Simulation summary

With SevenNet-0 (machine-learned potential), we obtain for PdLiRbF₆ (P312) an elastic constant C44 of 11.87 GPa, a Poisson's ratio (Hill) of 0.313, an aggregate compressional wave velocity V_P of 3.399 km s⁻¹, a v_t (polycrystal) of 1.775 km s⁻¹ and a Debye temperature derived from elastic moduli of 230.5 K.

With MACE-MPA-0 (machine-learned potential), we obtain for CdMgLi₂As₂ (P-4m2) an elastic constant C44 of 30.60 GPa, a Poisson's ratio (Hill) of 0.271, an aggregate compressional wave velocity V_P of 4.782 km s⁻¹, a v_t (polycrystal) of 2.678 km s⁻¹ and a Debye temperature derived from elastic moduli of 323.7 K.

Calculations on Al₆ZnCuLa₂ (P4mm) with PET-OMat-S (machine-learned potential) yield an elastic constant C44 of 61.69 GPa, a Poisson's ratio (Hill) of 0.233, an aggregate compressional wave velocity V_P of 5.489 km s⁻¹, a v_t (polycrystal) of 3.239 km s⁻¹ and a Debye temperature derived from elastic moduli of 392.6 K.

With PET-OMat-S (machine-learned potential), we obtain for Zn₃HgMg₂Te₆ (P3m1) an elastic constant C44 of 13.23 GPa, a Poisson's ratio (Hill) of 0.318, an aggregate compressional wave velocity V_P of 3.333 km s⁻¹, a v_t (polycrystal) of 1.721 km s⁻¹ and a Debye temperature derived from elastic moduli of 179.9 K.

Calculations on NbHfSc₂O (P4/mmm) with CHGNet 0.3.0 (machine-learned potential) yield an elastic constant C44 of 33.22 GPa, a Poisson's ratio (Hill) of 0.395, an aggregate compressional wave velocity V_P of 4.371 km s⁻¹, a v_t (polycrystal) of 1.823 km s⁻¹ and a Debye temperature derived from elastic moduli of 234.8 K.

Calculations on TiHf₂N (P6₃/mmc) with SevenNet-0 (machine-learned potential) yield an elastic constant C44 of 26.16 GPa, a Poisson's ratio (Hill) of 0.366, an aggregate compressional wave velocity V_P of 4.225 km s⁻¹, a v_t (polycrystal) of 1.943 km s⁻¹ and a Debye temperature derived from elastic moduli of 257.0 K.

Calculations on BaLi₂AsP (I4mm) with DFT (PBEsol) yield an elastic constant C44 of 45.10 GPa, a Poisson's ratio (Hill) of 0.160, an aggregate compressional wave velocity V_P of 4.816 km s⁻¹, a v_t (polycrystal) of 3.065 km s⁻¹ and a Debye temperature derived from elastic moduli of 367.9 K.

With PET-OMat-S (machine-learned potential), we obtain for Ru₃Nb₂Al (P4/mmm) an elastic constant C44 of 85.52 GPa, a Poisson's ratio (Hill) of 0.338, an aggregate compressional wave velocity V_P of 5.899 km s⁻¹, a v_t (polycrystal) of 2.916 km s⁻¹ and a Debye temperature derived from elastic moduli of 392.9 K.

Calculations on MnMg₃Se₂Te₂ (R3m) with PET-OMat-S+D3(BJ) (machine-learned potential) (remark: not the ground state) yield an elastic constant C44 of 9.32 GPa, a Poisson's ratio (Hill) of 0.381, an aggregate compressional wave velocity V_P of 3.853 km s⁻¹, a v_t (polycrystal) of 1.689 km s⁻¹ and a Debye temperature derived from elastic moduli of 185.4 K.

Calculations on Li₃FrS₂ (P-3m1) with PET-MAD-S 1.6 (machine-learned potential) yield an elastic constant C44 of 4.98 GPa, a Poisson's ratio (Hill) of 0.315, an aggregate compressional wave velocity V_P of 2.100 km s⁻¹, a v_t (polycrystal) of 1.093 km s⁻¹ and a Debye temperature derived from elastic moduli of 113.1 K.

Calculations on MoSi (P4/nmm) with PET-OMAD-S (machine-learned potential) yield an elastic constant C44 of 172.5 GPa, a Poisson's ratio (Hill) of 0.243, an aggregate compressional wave velocity V_P of 7.150 km s⁻¹, a v_t (polycrystal) of 4.167 km s⁻¹ and a Debye temperature derived from elastic moduli of 574.3 K.

With PET-MAD-S 1.6 (machine-learned potential), we obtain for Ti3V3Al2C4 (P-3m1) an elastic constant C44 of 144.7 GPa, a Poisson's ratio (Hill) of 0.169, an aggregate compressional wave velocity V_P of 8.523 km s⁻¹, a v_t (polycrystal) of 5.380 km s⁻¹ and a Debye temperature derived from elastic moduli of 774.5 K.

With PET-OMAD-S (machine-learned potential), we obtain for Rh₂IrMg₆ (P-3m1) an elastic constant C44 of 35.45 GPa, a Poisson's ratio (Hill) of 0.287, an aggregate compressional wave velocity V_P of 4.739 km s⁻¹, a v_t (polycrystal) of 2.590 km s⁻¹ and a Debye temperature derived from elastic moduli of 338.1 K.

With DFT (PBEsol), we obtain for alpha-Ga₂O₃ (R-3c) an elastic constant C44 of 80.21 GPa, a Poisson's ratio (Hill) of 0.310, an aggregate compressional wave velocity V_P of 7.349 km s⁻¹, a v_t (polycrystal) of 3.853 km s⁻¹ and a Debye temperature derived from elastic moduli of 600.8 K. In the lab, Ga2O3 (C2/m) shows a Debye temperature of 738 K. In the lab, Ga2O3 (β, C2/m) shows a Poisson's ratio of 0.295 (single crystal).

With PET-OMat-S (machine-learned potential), we obtain for LaSc2Mg3 (P4/mmm) (remark: doubtful: it relaxed to a cell whose proportions differ from the given one's by over 8%) an elastic constant C44 of 39.36 GPa, a Poisson's ratio (Hill) of 0.315, an aggregate compressional wave velocity V_P of 4.444 km s⁻¹, a v_t (polycrystal) of 2.309 km s⁻¹ and a Debye temperature derived from elastic moduli of 260.4 K.

Calculations on In7PSb6 (I-4m2) with PET-OMAD-S (machine-learned potential) yield an elastic constant C44 of 27.46 GPa, a Poisson's ratio (Hill) of 0.303, a Vickers hardness (empirical model) of 3.060 GPa, an aggregate compressional wave velocity V_P of 3.575 km s⁻¹, a v_t (polycrystal) of 1.902 km s⁻¹ and a Debye temperature derived from elastic moduli of 197.0 K.